DFT results

At the PBEsol ΔSCF on r2SCAN+rVV10 geometries level, a C atom (in CHCoO2; bonded to H, 2 O and Co) of the adsorbed product of the step O-Co(C5H5)* + HCOOH → O-Co(O2CH)* + CpH (earlier: CoCp2 binds at O-H and loses Cp as CpH) on SiO2(101) (α-cristobalite, single SiOH: 4.9 nm⁻²) (adsorption density 0.61 nm⁻²) (remark: its lab check passed, but had no case like this; the product may have lower forms; less sure, as electrons probably drifted into a level that the hole pulls down) shows a core-level C 1s binding energy (from the vacuum level of the adsorbate-free surface, calibrated to one measured line) of 294.12 eV.